Simulation summary

Within r2SCAN meta-GGA, Pb5S3Se2 (space group Immm) (remark: doubtful: it includes the strain energy of another functional's geometry) is found to have an enthalpy of formation of -0.67 eV/atom.
Within PET-MAD-S 1.6 (machine-learned potential), MgCuAl (space group I4mm) is found to have an enthalpy of formation of -0.10 eV/atom.
AgScTe2 (silver scandium telluride) (space group #115) was studied in DFT (PBEsol), where its enthalpy of formation equals -0.58 eV/atom.
Within r2SCAN meta-GGA, Cs2NaTa3O9 (cesium sodium tantalum oxide) (space group #164) is found to have an enthalpy of formation of -2.69 eV/atom.
LaRuGe (lanthanum ruthenium germanide) (space group #194) was studied in MS1 (remark: doubtful: it includes the strain energy of another functional's geometry), where its enthalpy of formation equals -0.57 eV/atom.
the V-Pd-Au compound VPd3Au2 (space group #65) was studied in SevenNet-l3i5 (machine-learned potential) (remark: not the ground state), where its enthalpy of formation equals -0.16 eV/atom.
KAg2PSe4 (space group I-42m) was studied in HSE06 hybrid DFT, where its enthalpy of formation equals -0.49 eV/atom.
Nb3V2Ge (niobium vanadium germanide) (space group #65) was studied in PET-MAD-S 1.6 (machine-learned potential), where its enthalpy of formation equals -0.17 eV/atom.
ordered Cd0.5Hg0.5Sn0.5Si0.5Bi2 (space group #82) was studied in DFT-LDA (remark: doubtful: it includes the strain energy of another functional's geometry), where its enthalpy of formation equals 0.20 eV/atom.
B4N2PAs (space group #156) was studied in DFT-LDA, where its enthalpy of formation equals -0.21 eV/atom.
Within DFT-LDA, La3Sb2Te (space group #164) is found to have an enthalpy of formation of -1.41 eV/atom.
Within PET-OMAD-S (machine-learned potential), Mg4PbTe3Se2 (space group #12) is found to have an enthalpy of formation of -0.85 eV/atom.
V6CoSe2 (vanadium cobalt selenide) (space group #189) was studied in r2SCAN meta-GGA, where its enthalpy of formation equals -0.22 eV/atom.
Within SevenNet-0 (machine-learned potential), Sc2Te3 (scandium telluride) (space group #11) is found to have an enthalpy of formation of -1.26 eV/atom.
Within DFT (PBEsol), Sr2NiO2F2 (space group I4/mmm) is found to have an enthalpy of formation of -2.70 eV/atom.
YTi2Al6 (space group P6/mmm) was studied in DFT-LDA, where its enthalpy of formation equals -0.33 eV/atom.